According to PET-OMAD-S (machine-learned potential), the (010) Ga2InN4Sc surface in No. 12 (4.7 Å thick) has a surface energy γ of 2.06 J m⁻².
According to GGA-PBEsol, the (101) surface of NbIr in P4/mmm (11.4 Å film) (remark: doubtful: the cells may differ in a second way, such as a distortion that only some of them made, so their differences needn't come from the stated change) has a surface energy γ of 2.50 J m⁻².
According to r²SCAN, the (100) AuLiS2 surface in No. 12 (16.8 Å thick) has a surface energy γ of 0.23 J m⁻².
At the HSE level, the (10-10) Al7Zn2 surface in No. 162 (12.7 Å thick) (remark: doubtful: it includes the strain energy of another functional's geometry) shows a surface energy γ of 0.96 J m⁻².
At the HSE12s level, the (001) Ni5PPt6 surface in No. 71 (17.2 Å thick) (remark: doubtful: it includes the strain energy of another functional's geometry) shows a surface energy γ of 1.34 J m⁻².
At the HSE level, the (100) Hf2Ni2Zn3 surface in No. 12 (4.1 Å thick) (remark: doubtful: it includes the strain energy of another functional's geometry) shows a surface energy γ of 1.90 J m⁻².
According to PET-OMat-S (machine-learned potential), the (010) Co5Pt6W surface in No. 65 (17.0 Å thick) has a surface energy γ of 2.15 J m⁻².
At the r²SCAN level, the (101) Mo3Nb2Ta surface in No. 123 (6.1 Å thick) shows a surface energy γ of 3.19 J m⁻².
According to vdW-DF-cx, the (0001) Ga4Ir2Sc surface in No. 166 (20.7 Å thick) (remark: doubtful: it includes the strain energy of another functional's geometry) has a surface energy γ of 1.63 J m⁻².
According to MACE-MPA-0 (machine-learned potential), the (11-20) surface of rhombohedral KO3I in R3m (9.2 Å film) has a surface energy γ of 0.21 J m⁻².
At the LDA level, the (100) CuPt2Zn surface in No. 139 (9.9 Å thick) (remark: doubtful: it includes the strain energy of another functional's geometry) shows a surface energy γ of 2.14 J m⁻².
According to GGA-PBEsol, the (11-20) MoN2Nb surface in No. 194 (4.3 Å thick) has a surface energy γ of 2.96 J m⁻².
According to r²SCAN+SOC, the (11-20) surface of Rh2Zn4GeSi in P-6m2 (8.1 Å film) (remark: doubtful: it includes the strain energy of another functional's geometry) has a surface energy γ of 1.29 J m⁻².
According to HSE, the (010) Ag2GeS2Te surface in No. 44 (5.9 Å thick) has a surface energy γ of 0.20 J m⁻².
At the GGA-PBEsol level, the (001) perovskite IrO3Sr surface (5.5 Å thick) shows a surface energy γ of 1.12 J m⁻².
At the LDA level, the (110) GaMnRh2 surface in No. 225 (4.2 Å thick) (remark: doubtful: it includes the strain energy of another functional's geometry) shows a surface energy γ of 2.45 J m⁻².
According to GGA-PBEsol, the (100) BaNb2O8Sn surface in No. 12 (13.5 Å thick) has a surface energy γ of 1.56 J m⁻².
According to r²SCAN, the (11-20) AuBaMgZn surface in No. 160 (4.7 Å thick) has a surface energy γ of 0.67 J m⁻².
At the HISS level, the (110) Ca2Mg3Y surface in No. 123 (10.8 Å thick) (remark: doubtful: it includes the strain energy of another functional's geometry) shows a surface energy γ of 0.72 J m⁻².
At the SevenNet-0 (machine-learned potential) level, the (001) surface of Y2Ta2C3 in C2/m (16.3 Å film) shows a surface energy γ of 1.26 J m⁻².
At the GGA-PBEsol level, the (100) HfMoO4 surface in No. 65 (13.4 Å thick) shows a surface energy γ of 1.11 J m⁻².
According to GGA-PBEsol, the (100) CrFe5Ni6 surface in No. 12 (6.1 Å thick) (remark: doubtful) has a surface energy γ of 2.48 J m⁻².
At the r²SCAN level, the (101) Al2FeRh3 surface in No. 123 (11.2 Å thick) shows a surface energy γ of 2.52 J m⁻².
At the HSE level, the (001) surface of Au5Zn2Al2 in C2/m (5.2 Å film) (remark: doubtful: it includes the strain energy of another functional's geometry) shows a surface energy γ of 0.62 J m⁻².
At the HSEsol level, the (110) surface of RuRhAl2 in Fm-3m (8.4 Å film) (remark: doubtful: it includes the strain energy of another functional's geometry) shows a surface energy γ of 2.71 J m⁻².
According to HISS, the (10-10) AgCuNiSn surface in No. 166 (6.3 Å thick) (remark: doubtful: it includes the strain energy of another functional's geometry) has a surface energy γ of 1.31 J m⁻².
At the HSE level, the (11-20) Ga2Si2Sr surface in No. 164 (6.3 Å thick) (remark: doubtful: it includes the strain energy of another functional's geometry) shows a surface energy γ of 0.73 J m⁻².
At the r²SCAN+SOC level, the (001) surface of V2Ru2Ga in Cmcm (8.3 Å film) shows a surface energy γ of 2.50 J m⁻².
At the PBEsol+U+D3 level, the (100) CuO2Rb surface in No. 15 (6.4 Å thick) (remark: doubtful: it includes the strain energy of another functional's geometry) shows a surface energy γ of 0.43 J m⁻².
At the LDA level, the (100) surface of Sc3SiN in P4/mbm (9.1 Å film) (remark: doubtful: it includes the strain energy of another functional's geometry) shows a surface energy γ of 1.69 J m⁻².
According to r²SCAN, the (101) surface of Pd5Cu4 in I4/mmm (10.1 Å film) has a surface energy γ of 1.76 J m⁻².
According to r²SCAN+SOC, the (11-20) surface of Sr3Bi2 in P-3m1 (5.6 Å film) (remark: doubtful: it includes the strain energy of another functional's geometry) has a surface energy γ of 0.51 J m⁻².